Computed values

Q: What does DFT-LDA give for a bilayer of GaSe-type GaInSe2 (Se-In-Ga-Se from the bottom) on ZrSe2 in AbC CbbC stacking (sites lettered from the bottom, anions in capitals, strained to a common lattice) (remark: not checked against measurements)?
A: The energy relative to AbC AccA stacking is 71.42 meV per unit cell, the interlayer spacing between the facing atomic planes is 3.518 Å and the electrostatic potential step (vacuum above minus below) is 435.7 mV.

Task: estimate the r2SCAN+rVV10 result for a bilayer of GaSe-type GaInS2 (S-Ga-In-S from the bottom) on HfSe2 with its upper layer shifted 5/6 of the cell's long diagonal from AbC CbbC stacking (bottom-up site labels, anion sites upper case, layers lattice-matched by strain, AbC AccA located at 1/3) (remark: not checked against measurements).
Answer: energy relative to AbC AccA stacking 49.11 meV per unit cell, interlayer spacing between the facing atomic planes 3.515 Å and electrostatic potential step (vacuum above minus below) -316.1 mV

Task: estimate the r2SCAN+rVV10 result for a bilayer of GaSe-type Ga2SSe (S-Ga-Ga-Se from the bottom) on PtSe2 with its upper layer shifted 1/6 of the cell's long diagonal from AbC CbbC stacking (sites lettered from the bottom, anions in capitals, strained to a common lattice, AbC AccA is at 1/3) (remark: not checked against measurements).
Answer: energy relative to AbC AccA stacking 48.18 meV per unit cell, interlayer spacing between the facing atomic planes 3.563 Å and electrostatic potential step (vacuum above minus below) 301.9 mV

Q: What does HSE06-D3(BJ) on r2SCAN+rVV10 geometries give for a bilayer of GaSe-type GaInS2 (S-Ga-In-S from the bottom) on SnS2 midway between AbC AccA and AbC BaaB stacking (stacking written from the bottom layer up, anion sites capitalized, lattice mismatch fully accommodated by strain) (remark: not checked against measurements; sensitive to the layer spacing, which this method didn't relax)?
A: The energy relative to AbC AccA stacking is 23.19 meV per unit cell.